Simulation summary

r2SCAN meta-GGA run on MoRu3P2 in Pmn21 finished: density = 9.62 g/cm³, energy above competing phases = -40 meV/atom, cohesive energy = 5.77 eV/atom, states at Fermi level = 0.44 per eV per atom
r2SCAN meta-GGA run on tetragonal scheelite BVO finished: density = 7.05 g/cm³, energy above competing phases = -66 meV/atom, cohesive energy = 5.15 eV/atom [experimental value: BiVO4 (pucherite, Pbcn): density = 6.63 g/cm³ (calculated from unit cell, X-ray)]
r2SCAN meta-GGA run on Al2WO6 in P-31m, trigonal finished: density = 6.62 g/cm³, energy above competing phases = 35 meV/atom, cohesive energy = 6.41 eV/atom
r2SCAN meta-GGA run on ZrWN2 in Pnma, orthorhombic finished: density = 11.38 g/cm³, cohesive energy = 6.99 eV/atom, states at Fermi level = 0.32 per eV per atom
r2SCAN meta-GGA run on TcAl4 in Cm, monoclinic finished: density = 4.53 g/cm³, energy above competing phases = -10 meV/atom, cohesive energy = 4.53 eV/atom, states at Fermi level = 0.36 per eV per atom [experimental value: TcAl4 (phase not stated): density = 4.723 g/cm³ (X-ray)]
r2SCAN meta-GGA run on BaNd2ZnO5 in I4/mcm finished: density = 7.16 g/cm³, energy above competing phases = -24 meV/atom
r2SCANh run on PbGa26N27 in Fm-3m, cubic finished: density = 7.73 g/cm³, energy above competing phases = 545 meV/atom
r2SCAN+rVV10 run on Li2Si in R-3m, rhombohedral finished: density = 1.39 g/cm³, energy above competing phases = 39 meV/atom, cohesive energy = 2.92 eV/atom, states at Fermi level = 0.17 per eV per atom [experimental value: Li2Si (C2/m): density = 1.364 g/cm³]
r2SCAN+rVV10 run on TiAsTe in Immm, orthorhombic finished: density = 6.91 g/cm³, energy above competing phases = -11 meV/atom, cohesive energy = 4.27 eV/atom, states at Fermi level = 0.11 per eV per atom
r2SCAN+rVV10 run on MgAs4 in P4_12_12, tetragonal finished: density = 4.68 g/cm³, energy above competing phases = -41 meV/atom, cohesive energy = 3.11 eV/atom [experimental value: density = 4.62 g/cm³]
r2SCAN+rVV10 run on wurtzite-stannite Cu2CdSiSe4 finished: density = 5.48 g/cm³, energy above competing phases = -1 meV/atom, cohesive energy = 3.61 eV/atom
r2SCAN meta-GGA run on Hf4Co2In5 in Pbam finished: density = 10.79 g/cm³, energy above competing phases = 77 meV/atom, cohesive energy = 4.53 eV/atom, states at Fermi level = 0.34 per eV per atom
r2SCAN meta-GGA run on ytterbium dodecaboride in Fm-3m, cubic finished: density = 4.84 g/cm³, energy above competing phases = 33 meV/atom, cohesive energy = 6.10 eV/atom, states at Fermi level = 0.26 per eV per atom [experimental value: density = 4.825 g/cm³ (X-ray density)]
r2SCAN meta-GGA run on Zr2Fe3Si in Cmcm, orthorhombic finished: density = 7.11 g/cm³, cohesive energy = 5.44 eV/atom, states at Fermi level = 0.701 per eV per atom
r2SCAN meta-GGA run on BaMn2Ge2 in I4/mmm finished: density = 5.94 g/cm³, energy above competing phases = -60 meV/atom, cohesive energy = 3.74 eV/atom, states at Fermi level = 0.18 per eV per atom
r2SCAN meta-GGA run on cubic lanthanum titanium trioxide in Pm-3m, cubic finished: density = 6.41 g/cm³, energy above competing phases = 42 meV/atom, cohesive energy = 6.91 eV/atom, states at Fermi level = 0.41 per eV per atom
r2SCAN meta-GGA run on monoclinic LaTaO4 in P21/c finished: density = 7.78 g/cm³, energy above competing phases = -54 meV/atom, cohesive energy = 7.40 eV/atom
r2SCAN meta-GGA run on Pt5Sn2 in P4/mmm finished: density = 16.39 g/cm³, energy above competing phases = 34 meV/atom, cohesive energy = 5.38 eV/atom, states at Fermi level = 0.18 per eV per atom
r2SCAN meta-GGA run on Y6Ir5 in I4/mmm, tetragonal finished: density = 10.45 g/cm³, energy above competing phases = 49 meV/atom, cohesive energy = 6.30 eV/atom, states at Fermi level = 0.41 per eV per atom
r2SCAN+rVV10 run on Cu2MgGeSe4 in I-42m finished: density = 5.02 g/cm³, energy above competing phases = 24 meV/atom, cohesive energy = 3.68 eV/atom
BEEF-vdW run on Ba6MgHf(BO3)6 in R-3, rhombohedral finished: density = 5.02 g/cm³
r2SCAN meta-GGA run on Fe2CoSn3 in Cmmm, orthorhombic finished: density = 7.99 g/cm³, energy above competing phases = 167 meV/atom, cohesive energy = 3.89 eV/atom, states at Fermi level = 0.56 per eV per atom
r2SCAN meta-GGA run on LaPt2Al3 in P6/mmm, hexagonal finished: density = 9.09 g/cm³, energy above competing phases = 76 meV/atom, cohesive energy = 5.39 eV/atom, states at Fermi level = 0.49 per eV per atom
r2SCAN meta-GGA run on PrBeN in Cmcm, orthorhombic finished: density = 5.75 g/cm³, energy above competing phases = -4 meV/atom, states at Fermi level = 0.27 per eV per atom